Computed values

When α-TiO (space group C2/m) is calculated with GFN1-xTB (tight binding) (remark: doubtful: it relaxed to a cell whose proportions differ from the given one's by over 8%), the average DOS within approximately ±0.2 eV of the Fermi level is 1.279 states/eV per atom.

We ran GFN1-xTB (tight binding) on Ru11Pt (space group Pmm2) (+1.5% uniaxial strain along [100]) and found that its energy relative to the unstrained structure is 3.415 meV per atom and its axial stress under uniaxial loading (tensile positive) is 4.525 GPa.

We ran DFT-PBEsol on a two-dimensional (2D) nanosheet of ZrSSe (remark: without LO-TO splitting) and found that its highest Γ-point phonon frequency is 332 cm^-1.

We ran DFT-PBE on tetragonal HgTi2N2 (space group P4mm) (remark: doubtful) and found that its c is 5.653 Å.

When tetragonal TiHfN2 (space group P4/mmm) (uniaxial strain ∥ [110]: -1.6%) is calculated with DFT-PBE (remark: without LO-TO splitting), the highest Γ-point phonon frequency is 593 cm^-1.

We ran DFT-PBEsol on ScRuGe2 (space group Fm-3m) and found that its atomic volume is 15.5 Å³/atom.

We ran DFT-PBE on orthorhombic Zr2TiHfS8 (space group C222) (biaxially strained by +1.5% in the (100) plane) (remark: doubtful: the gap is so narrow that the bands may be inverted) and found that its effective mass of electrons is 0.23 m_0.

We ran HSE06@PBE on orthorhombic AlNa3CSe (space group Ima2) (+2% biaxial strain parallel to (001), zero out-of-plane strain) and found that its calculated lowest direct band-gap energy E_dir is 1.547 eV.

We ran DFT-PBEsol on hexagonal MoNbN2 (space group P-6m2) and found that its minimum optical phonon frequency ω_min at the Γ point (imaginary modes negative) is 162.9 cm^-1.

When tetragonal CoPtRuMn (space group P4mm) (fixed MnFePtCo cell) is calculated with DFT-PBE, the net spin moment is 1.42 Bohr magnetons per atom.

When tetragonal MgPb3O4 (space group P4/mmm) is calculated with SevenNet-0 (machine-learned potential) (remark: doubtful: the cell is unstable against strain in DFT), the bulk modulus B_0 is 45 GPa.

We ran DFT-PBEsol on monoclinic GeSiAs2O (space group Cc) (biaxially strained by -1.2% in the (100) plane) and found that its longest As–neighbour distance in the first coordination sphere is 2.464 Å and its ε_zz (z normal to the (100) plane) is 0.281 %.

When V3Tl2O8 (space group P4bm) is calculated with PBE+U, the largest local magnetic moment (spin contribution) is 1.020 μ_B.

We ran DFT-PBE on tetragonal SrBaOTe (space group P4/mmm) and found that its mass per unit volume is 4.777 g/cm³, its average nearest-neighbor distance is 3.097 Å, its a-axis length is 4.380 Å, its c is 6.677 Å and its mean distance d_avg of the 6 nearest atoms from the Te site is 3.178 Å.

When monoclinic GeSn2N4 (space group P21/m) is calculated with MACE-MPA-0 (machine-learned potential) (remark: without LO-TO splitting), the highest Γ-point phonon frequency is 747 cm^-1.

When monoclinic GaIn3N4 (space group Pm) ([010], [100] shear strain component = +2.4%) is calculated with GFN1-xTB (tight binding) (remark: without LO-TO splitting), the highest Γ-point phonon frequency is 446 cm^-1.